DFT results

Compound	System	Functional	GeF2 height at 391.3 fs relative to its initial position [Å]	GeF2 height at 470.8 fs relative to its initial position [Å]	GeF2 height at 557.8 fs relative to its initial position [Å]
clean Ge(100)-p(2×2) buckled-dimer surface after addition of 6.3 HF per nm²	recoil ejection of GeF2 from the surface, kick along the outward normal to the group GeF2 as a whole, which has 2 Ge-Ge bonds to the surface and whose Ge lies 3.38 Å below the highest atom, 1.28 nm² cell at 0 K, one trajectory after a recoil of 3.928 eV	r²SCAN molecular dynamics	3.51	4.00	4.50